Simulation summary

formula  space group  system  theory  remark  result
ceria (ceric oxide)  -  Be atom occupying a Ce lattice site, with the pure elements as reservoirs  HSE06 hybrid DFT  a hybrid suits this metal reservoir poorly; not checked against measurements  E$_{form}$ (E$_F$ at midgap) 9.07 eV; thermodynamically stable charge state at E$_F$ = E$_{VBM}$ + E$_g$/2 2 e; formation energy E$_f$ of the defect with charge +4 for a Fermi level at the top of the valence band 3.11 eV; formation energy E$_f$ of the defect with charge +3 for a Fermi level at the top of the valence band 4.17 eV; formation energy E$_f$ of the defect with charge +2 for a Fermi level at the top of the valence band 5.44 eV; formation energy E$_f$ of the defect with charge -2 for a Fermi level at the top of the valence band 12.77 eV
luzonite AlGa$_3$As$_4$  -  K atom occupying a Ga lattice site, an ordered alloy, with the pure elements as reservoirs  r2SCAN with HSE06 band edges  not converged with the cell's size; not checked against measurements  E$_{form}$ (E$_F$ at midgap) 3.13 eV; thermodynamically stable charge state at E$_F$ = E$_{VBM}$ + E$_g$/2 -1 e
CdMg$_3$Te$_4$  P$\bar{4}$3m  Nb atom occupying a Cd lattice site, an ordered alloy, with the pure elements as reservoirs  rev-vdW-DF2 with HSE06 band edges  not checked against measurements  E$_{form}$ (E$_F$ at midgap) 2.35 eV; thermodynamically stable charge state at E$_F$ = E$_{VBM}$ + E$_g$/2 1 e
Al$_7$InN$_8$  Cm  Se atom occupying a N lattice site, an ordered alloy, on the 2a site with 4 Al neighbours at a mean 1.94 Å, with the pure elements as reservoirs  rev-vdW-DF2 with HSE06 band edges  not converged with the cell's size; not checked against measurements  E$_{form}$ (E$_F$ at midgap) 2.35 eV; thermodynamically stable charge state at E$_F$ = E$_{VBM}$ + E$_g$/2 1 e